crystal	symmetry	functional	volume [Å³ per atom]
Ni$_3$Ag$_3$Sn$_2$	Pm	PET-OMat-S (machine-learned potential)	16.2